Computed values

* CaRhBi (010) in Pnma: r2SCAN+rVV10 γ_surf 1.01 J/m^2
* Th2CI3 (120) in Pbcn: r2SCAN+D4 γ_surf 0.15 J/m^2
* La4Nd4O7S4 (100) in Cm: r²SCAN (remark: may be polar) γ_surf 0.93 J/m^2
* fluorite-type CoSi2 (111) in Fm-3m, spin polarization neglected: r²SCAN γ_surf 1.67 J/m^2
* V2P4S13 (110) in P-1: r2SCAN+rVV10 γ_surf 0.25 J/m^2
* Ca2Pd4As3 (11-21) in P-62m: r²SCAN γ_surf 0.94 J/m^2
* VS2 (0001) in P63/mmc: r2SCAN+rVV10 γ_surf 0.20 J/m^2
* HgBeSe2 in I-42d, (114) surface: r2SCAN+rVV10 γ_surf 0.60 J/m^2
* Zr3CN2 (10-13) in P-3m1: r²SCAN γ_surf 1.95 J/m^2
* BaSn3S4 (001) in Pm: r2SCAN+rVV10 γ_surf 0.56 J/m^2
* LaPtSi in P213, (201) surface: r²SCAN γ_surf 1.24 J/m^2
* Zr3NiAs2 (201) in Pnma, spin polarization neglected: r²SCAN γ_surf 1.64 J/m^2
* Ag2InBSe4 in I-4, (100) surface: r2SCAN+rVV10 γ_surf 0.68 J/m^2
* Er3Cu3Sb4 (100) in I-43d: r2SCAN+rVV10 (remark: may be polar) γ_surf 1.38 J/m^2
* anti-Th3P4-type La4Sb3 (332): r²SCAN γ_surf 0.91 J/m^2
* LiRhAl2 (331) in Fm-3m: r2SCAN+rVV10 γ_surf 1.64 J/m^2